Q: What does r2SCAN give for monoclinic LiCoPdF6 in C2/m (remark: the magnetic order is undecided)?
A: The largest local moment is 2.72 μB, the magnetisation μ0M is 0.00 T and the energy gain of the FM state over the most stable alternative spin configuration is -1 meV per magnetic atom.

Task: estimate the r2SCAN result for cubic BaFeCuH6 in F-43m.
Answer: largest local moment 2.33 μB, magnetisation μ0M 0.00 T, modulus of the electron spin polarization P(EF) 0.0 % and energy gain of the FM state over the most stable alternative spin configuration -359 meV per magnetic atom